First-principles data

gaseous InMeBr2, name: dibromo(methyl)indium
functional: binary-encounter-Bethe (BEB) theory on Hartree-Fock orbitals with an ωB97M-V threshold
remark: this method missed its lab check
maximum of the total ionization cross section σ_ion(E) for electron collisions: 14.4 Å²

indium zinc oxide (amorphous, 1 In per 3 Zn), O atom (bonded to 1 In and 3 Zn; 3.60 Å from the defect) at an O vacancy holding one H (charge -1; as H on metal; the missing O was bonded to 1 In and 3 Zn; nearest metals In at 1.7 Å, Zn at 1.9 Å, Zn at 2.0 Å, Zn at 2.2 Å and Zn at 3.1 Å)
functional: r²SCAN
remark: such values missed their lab check; a learned potential made the glass; it may ionize in a larger cell; metals trap two of the electrons, and in HSE06 such forms are almost never as stable as charge +1
¹⁷O quadrupole coupling C_Q (eQV_zz/h): 4.41 MHz
electric-field-gradient (EFG) asymmetry η: 0.20

quartz (SiO2) (space group P3_221, no. 154), Cd replacing Si, charge +1, spin 3/2, about C1 symmetry, nucleus: O with 1 Si at 1.67 Å and 1 Cd at 2.36 Å, 2.78 Å from the atom with the most spin, mean of 2 alike
functional: HSE
remark: a lower, rearranged state exists
p contribution to the site's PAW-sphere spin magnetisation: 0.699 electrons

Mo3Al (space group Pm-3n), Cr3Si-type structure, in tension along [100], other stresses relaxed
functional: r²SCAN
[010] lateral strain at a longitudinal tensile strain of 15%: -2.5 %
[010] lateral strain at a longitudinal tensile strain of 17.5%: -2.9 %

cubic ZnTe (space group F-43m, no. 216), Cl on Te's site at the Zn core of the 30° Shockley partial, Burgers vector 1/6⟨112⟩, line along ⟨110⟩, glide plane (111), core structure: glide set, unreconstructed, one defect per 17.3 Å of line
functional: r²SCAN
remark: this method missed its lab check in Si; includes the potential of a charged line, which depends on the cell
defect–dislocation interaction energy, attraction counted as positive, Fermi energy 0.44 eV above the valence band edge: -0.09 eV
defect–dislocation interaction energy, attraction counted as positive, Fermi energy 1.04 eV above the valence band edge: 0.75 eV

amorphous mixed oxide of indium, gallium and zinc in the atomic proportions 1:4:1, Zn atom (bonded to 5 O; 3.92 Å from the defect) at an O vacancy holding one H (charge -1; as H on metal; the missing O was bonded to 1 In, 2 Ga and 1 Zn; nearest metals Ga at 1.7 Å, Zn at 2.1 Å, In at 2.3 Å, Ga at 2.6 Å and Ga at 3.4 Å)
functional: r²SCAN
remark: such values missed their lab check; a learned potential made the glass; metals trap two of the electrons, and in HSE06 such forms are almost never as stable as charge +1; includes a lasting rearrangement of the glass
nuclear quadrupole coupling constant C_Q of ⁶⁷Zn: 22.0 MHz
electric-field-gradient (EFG) asymmetry η: 0.49

gas-phase dissociation GeMe3(OSiH3) → GeMe3 + SiH3O
functional: CCSD(T)//ωB97X-D3(BJ)
remark: not checked against measurements
ΔE_diss(0 K): 4.96 eV

tetragonal CuAl2 (space group I4/mcm, no. 140), vacancy-mediated migration of vanadium, replacing aluminum, with an aluminum-site vacancy as its partner
functional: RPBE on r²SCAN geometries
magnetic moment of V at the transition state: 2.15 Bohr magnetons

bare monoclinic-phase HfO2 (-111) substrate, N atom (in C6H18N3Zr; bonded to 2 C and Zr, and to Hf of the surface; one of 2 alike) of the adsorbed product of the step Zr(NMe2)4 → Zr(NMe2)3* + NMe2*, coverage 0.76 × 10¹⁴ cm⁻²
functional: r²SCAN ΔSCF on r²SCAN+rVV10 geometries
remark: its lab check passed, but had no case like this; the product may have lower forms
EB(N 1s) (adsorbate-free surface E_vac = 0, calibrated to one experimental line): 403.29 eV

Pca2₁ ZrO2 with La on 9.38% and V on 9.38% of the cation sites, stress-free, Zr26La3V3O64 SQS supercell, one configuration
functional: LDA
remark: not checked against measurements; the polar phase is strongly distorted
lattice constant a: 5.294 Å
unit-cell dimension along the b axis: 5.032 Å
unit-cell dimension along the c axis: 5.082 Å

β-Si3N4(0001) with 6.0 NH2/nm² and 6.0 NH/nm², band of the symmetric N-H stretch of NH2 bonded to Si (one mode per cell) at the reacting site after the step N-HfCl(NH2)2* + NH3 → N-Hf(NH2)3* + HCl (earlier: HfCl4 binds at N-H and loses Cl as HCl, then NH3 replaces the grafted group's Cl with NH2, releasing HCl (twice)), supercell cross-section 1.5 nm²
functional: r²SCAN+rVV10
remark: the product may have lower forms
average interatomic distance in the bonds that stretch: 1.014 Å
longitudinal Cartesian force constant between the bonded atoms: 41.0 eV/Å²

trigonal Ni2Al3 (space group P-3m1, no. 164), vacancy-mediated migration of Os, replacing aluminum, with an aluminum-site vacancy as its partner
functional: r²SCAN
remark: this method missed its lab check
extrinsic diffusion activation energy (fixed vacancy concentration): 1.19 eV

Zr(NH2)Cl3 + NH3 → Zr(NH2)2Cl2 + HCl (gas-phase protonolysis)
functional: ωB97M-V//ωB97X-D3(BJ)
remark: this method missed its lab check on transition metals' reaction enthalpies
enthalpy change of the reaction at 298 K: 82.0 kJ mol⁻¹
molar Gibbs energy change on reaction at 100 °C and a pressure of 1 bar: 87.4 kJ mol⁻¹
molar Gibbs energy change on reaction at 200 °C and a pressure of 1 bar: 88.2 kJ mol⁻¹
molar Gibbs energy change on reaction at 300 °C and a pressure of 1 bar: 88.7 kJ mol⁻¹
molar Gibbs energy change on reaction at 400 °C and a pressure of 1 bar: 89.0 kJ mol⁻¹

subsurface interstitial O under the Al-terminated NiAl(100) surface, 1.5 O atoms/nm², most stable site up to 2.15 Å deep
functional: RPBE on rescaled rev-vdW-DF2 geometries
remark: the same calculation in rev-vdW-DF2 missed its lab check on pure metals; the clean slab may be magnetic
oxygen absorption energy from H2O gas with release of H2 gas (positive = endothermic): 1.24 eV

an isolated pair of neutral Lu atoms, lowest electronic state found, classical scattering by the repulsive part of the potential, by centre-of-mass energy
functional: scalar-relativistic PBE0
remark: not checked against measurements
momentum-transport cross section for collisions at 100 eV: 5.08 Å²
momentum-transport cross section for collisions at 300 eV: 3.37 Å²
momentum-transport cross section for collisions at 1000 eV: 2.05 Å²
momentum-transport cross section for collisions at 3000 eV: 1.22 Å²

amorphous mixed oxide of indium, gallium and zinc in the atomic proportions 1:2:1, O atom (bonded to 1 In, 2 Ga and 1 Zn; 3.22 Å from the defect) at an O vacancy holding two H (charge 0; as two H on metals; the missing O was bonded to 2 Ga and 1 Zn; nearest metals Ga at 1.7 Å, Zn at 2.6 Å, Ga at 2.6 Å, Ga at 3.1 Å and Ga at 3.1 Å)
functional: r²SCAN
remark: such values missed their lab check; a learned potential made the glass; includes a lasting rearrangement of the glass; the sign means little, as η is near 1
¹⁷O quadrupole coupling C_Q (eQV_zz/h): 0.92 MHz
electric-field-gradient (EFG) asymmetry η: 0.99

silicon-doped wurtzite AlN (6.25% of the cation sites) with 2.08% compensating cation vacancies, (0001) layer, +1% biaxial strain, one quasi-random Al44Si3N48 structure, lowest polarization-inversion path found with no constraint on the path, 48 formula units
functional: r²SCAN+rVV10
remark: not checked against measurements
energy barrier for polarization reversal: 67.0 meV per formula unit

Ga/Ti(0001) (single adatom)
functional: GGA-PBEsol
remark: the program warned about an electronic state
d_min(adatom–Ti) at the lowest-energy adsorption site: 2.60 Å
elevation above the unadsorbed surface's outermost atom at the energetically lowest site: 1.91 Å
absolute value of the Hirshfeld-projected spin moment on the adatom, most stable site: 0.01 Bohr magnetons

SiO2 on 3C-SiC(001), O atom (bonded to 1 H at 0.96 Å and 1 Si at 1.61 Å with an angle of 120°; 3.5 Å into the amorphous SiO2 from the interface) in a stack
functional: HSE
remark: one small model of the interface
IAO-derived net atomic charge q(O) in the ground state: -0.86 e

N dangling-bond site backed by two Si with H added, close to the Si3N4/polar-GaN interfaces, amorphous Si3N4 on GaN(000-1) (N face), interface no. 2, 3.4 Å from the interface into the Si3N4
functional: HISS
remark: one site in one model; a lower structure may be missing; not checked against measurements
binding energy with respect to free atomic hydrogen for a mid-gap Fermi level in GaN (positive means favourable): 4.51 eV
energy released on binding a free H atom with the Fermi level at the bottom of the GaN conduction band: 2.55 eV

HF2⁻-mediated Si–O bond scission in aqueous SiF3-OTi(OH)3 (a molecular model of titanium silicate), microsolvated by 3 extra waters, 1 mol/L etchant, associative route
functional: PBE0-D3(BJ)/SMD//B3LYP-D4
remark: this method missed its lab check; includes the metal's uptake of water; the metal may hold too few waters; forms with a further bridge, which can be much lower, were left out
Gibbs free energy of the reactant complex relative to the separated reactants at 25 °C: 11.6 kJ mol⁻¹
first transition-state free energy with respect to infinitely separated reactants (silicon–fluorine bond formation and hydrogen transfer, 25 °C): 33.6 kJ mol⁻¹
ΔG(INT1, adduct) at 25 °C relative to separated reactants: -14.8 kJ mol⁻¹
ΔG(separated reactants → transition state 2) for forming the Si–F bond at 25 °C: 18.2 kJ mol⁻¹
Gibbs free energy of the second intermediate (adduct) relative to the separated reactants at 25 °C: -32.4 kJ mol⁻¹
G(TS3, 3 H transfers) − ΣG(isolated reactants) at 25 °C: 15.2 kJ mol⁻¹

ZrO2 in the polar orthorhombic (Pca2₁) phase with anion-site N (3.12%) and compensating vacancies on 1.56% of the O sites, biaxially strained (+2%) (111) film, Zr32O61N2 cell, single-domain polarization reversal passing through the tetragonal phase
functional: r²SCAN+rVV10
remark: not checked against measurements; the tetragonal structure is distorted
ΔE between final and initial polarization states, E_final − E_initial, with dopants kept on their original sites: 6.8 meV per formula unit
half of the polarisation reversal 2P_s along the c-axis: 43.2 μC cm⁻²
out-of-plane Ps: 24.5 μC cm⁻²

clean (0001) face of Al2O3 in the alpha phase, Cl atom (in Cl2OW; bonded to W) of reacted WOCl4 (split into Cl2OW (on Al and O) and 2 × Cl (on Al)), coverage 0.73 × 10¹⁴ cm⁻²
functional: r²SCAN ΔSCF on r²SCAN+rVV10 geometries
remark: its lab check passed, but had no case like this; other products may be lower; less sure, as electrons probably drifted into a level that the hole pulls down
EB(Cl 2p3/2) (adsorbate-free surface E_vac = 0, calibrated to one experimental line): 204.35 eV

hafnon (HfSiO4), Si antisite on the Hf site complexed with Y replacing Hf, charge -2, spin 1/2, about C1 symmetry, nucleus: Y with 8 O at 2.18 to 2.39 Å, part of the defect, 3.2 Å from the atom with the most spin
functional: DD-PBE0 on HSE06 geometries
remark: the isotropic part lacks core polarization
⁸⁹Y isotropic hyperfine coupling constant: -0.95 MHz
anisotropic ⁸⁹Y hyperfine parameter b (A∥ = a + 2b): -0.14 MHz

bare Ru(0001), band of the antisymmetric C-H stretch of CH3 bonded to three Ru (one mode per cell) at the reacting site before the step Me* + H* → CH4 (earlier: CH4 dissociates at a bond to H), 1.0 nm² cell
functional: rev-vdW-DF2
remark: not checked against measurements
infrared intensity I⊥ (per cell, field perpendicular to the surface plane): 0.0 km/mol

HfZrO4 (space group Pc, no. 7), Ta replacing Hf complexed with a Zr vacancy defect, ferroelectric orthorhombic phase with alternating (001) planes of Hf and Zr, q = -1
functional: r²SCAN
remark: such values missed their lab check
initial-state O 1s core-level binding energy shift relative to the pristine crystal for an atom 1.4 Å from the defect center: -0.29 eV
initial-state O 1s core-level binding energy shift relative to the pristine crystal for an atom 1.5 Å from the defect center: -0.26 eV
initial-state O 1s core-level binding energy shift relative to the pristine crystal for an atom 2.5 Å from the defect center: 1.89 eV
initial-state O 1s core-level binding energy shift relative to the pristine crystal for an atom 2.6 Å from the defect center: 0.29 eV
oxygen 1s initial-state core-level shift (CLS) in binding energy with respect to the pristine crystal, for the one atom with the lower value among 2 inequivalent types 2.8 Å from the center of the defect: -0.92 eV
initial-state chemical shift of the oxygen 1s binding energy, referenced to the perfect lattice, for the atom with the higher value of 2 distinct kinds lying 2.8 Å from the centre of the defect: 1.10 eV

amorphous mixed oxide of indium, gallium and zinc in the atomic proportions 3:2:1, Ga atom (with a share of the trapped electrons; neighbours O at 1.88, 1.91 and 1.98 Å; nearest metal In at 2.63 Å; 1.59 Å from the defect) at an O vacancy holding one H (charge -1; as H on metal; the missing O was bonded to 2 In, 1 Ga and 1 Zn; nearest metals Ga at 1.6 Å, In at 2.1 Å, In at 2.2 Å, Zn at 2.9 Å and Zn at 3.0 Å)
functional: HSE06 ΔSCF on r²SCAN geometries
remark: not checked against measurements; a learned potential made the glass; it may ionize in a larger cell; metals trap two of the electrons, and in HSE06 such forms are almost never as stable as charge +1; without the cell's charged background, about 0.2 eV higher per unit of positive charge
Ga 2p BE shift vs. mean Ga BE of the defect-free film: -0.77 eV

N dangling bond bonded to three Ga in the HfO2/GaN(0001) interfacial region, 1.2 Å into the GaN from interface 2, the N face, (000-1), of GaN against HfO2, total charge 0, reaction: N• + H2 → N-H + H
functional: LC-ωPBE
remark: one path at one site in one model; the released atom ends up bonded, not free; the products have a lower arrangement; not checked against measurements
final-state energy relative to the isolated neutral dangling bond and gas-phase H2: -1.33 eV

c-Si, substitutional Te, charge state 0, 1×10²⁰ defects per cm³
functional: HSE06 (partly with r²SCAN force constants) + T-matrix and Boltzmann transport
remark: the same calculation in r2SCAN missed its lab check; rough, as its electronic state depends on the k-points; the force constants are rough
lattice thermal conductivity κL at 200 K: 80.5 W/m-K
lattice thermal conductivity κL at 400 K: 49.0 W/m-K
lattice thermal conductivity κL at 600 K: 36.3 W/m-K

H2O2 + SiH2(OH)(GeH3) reaction yielding H2O + SiH(OH)2(GeH3) in water, undissociated species, c = 1 mol/L, pure H2O as implicit solvent only
functional: r²SCAN-D4/SMD//B3LYP-D4
remark: checked against only a few measurements
G(products) − G(reactants) at 25 °C: -434.2 kJ mol⁻¹

rutile (TiO2), Cr replacing Ti, spin-polarized, total moment 0 μB at charge state +2 and 1 μB at charge state +1
functional: DD-r²SCAN
remark: a lower electronic state was found; depends on the cell's size; from an extrapolated curve; such barriers missed their lab check, and real ones can be far lower
classical electron capture barrier at charge +2 from the configuration coordinate diagram: 1.17 eV

B-O bond-breaking reaction of water with the borosilicate glass model BF2-OSi(OH)3 in aqueous solution (aided by NH3), microsolvated by 3 extra waters, 1 mol/L etchant, associative route
functional: PBE0-D3(BJ)/SMD//B3LYP-D4
remark: this method missed its lab check
Gibbs free energy of the reactant complex relative to the separated reactants at 25 °C: 3.2 kJ mol⁻¹
ΔG(INT1, adduct) at 25 °C relative to separated reactants: -78.9 kJ mol⁻¹
Gibbs energy ΔG of transition state 2 (transfer of hydrogen) relative to the infinitely separated reactants at 25 °C: -19.2 kJ mol⁻¹
Gibbs free energy of the second intermediate (adduct) relative to the separated reactants at 25 °C: -17.6 kJ mol⁻¹
product-complex free energy at 25 °C, referenced to the free reactants: -72.7 kJ mol⁻¹